Calculated properties

According to MS-PBEl, a Mg4Au2Sn(0001) slab [R-3m, rhombohedral] (7.7 Å film) has a γ_surf of 0.77 J/m².
According to HSE06, an ordered Ca2AgIn0.5Ga0.5(11-20) slab [R-3m, rhombohedral] (5.2 Å film) (remark: doubtful: it includes the strain energy of another functional's geometry) has a γ_surf of 0.61 J/m².
According to HSE12s, the (010) surface of MgCd2S3 [Cmc21] (7.1 Å film) (remark: doubtful: it includes the strain energy of another functional's geometry) has a γ_surf of 0.44 J/m².
At the MACE-MPA-0 (machine-learned potential) level, a half-Heusler LuPtSb(110) slab (6.8 Å film) shows a γ_surf of 1.10 J/m².
At the HSE06 level, an InAl2As3(100) slab [Pmn2_1, orthorhombic] (4.1 Å film) shows a γ_surf of 0.56 J/m².
At the HSE06 level, a Mo6Ni7(10-11) slab [R-3m, rhombohedral] (4.0 Å film) (remark: doubtful: it includes the strain energy of another functional's geometry) shows a γ_surf of 2.66 J/m².
At the r2SCAN+SOC level, a Zn2InAl2(100) slab [I4/mmm, tetragonal] (5.9 Å film) shows a γ_surf of 0.90 J/m².
At the MS-B86bl level, the (010) surface of Pd2In [Pnma] (4.2 Å film) (remark: doubtful: it includes the strain energy of another functional's geometry) shows a γ_surf of 1.27 J/m².
According to LDA, a RbBrF6(11-20) slab [R-3m, rhombohedral] (3.9 Å film) (remark: doubtful: it includes the strain energy of another functional's geometry) has a γ_surf of 0.13 J/m².
According to PBEsol, a Zr10Ga6N(11-20) slab [P-31m, trigonal] (8.1 Å film) has a γ_surf of 1.97 J/m².
At the r2SCAN level, a Hf5Co4Pd(101) slab [P4/mmm, tetragonal] (9.2 Å film) shows a γ_surf of 2.46 J/m².
According to r2SCAN, an Ir2In5(001) slab [C2/c, monoclinic] (3.8 Å film) has a γ_surf of 0.98 J/m².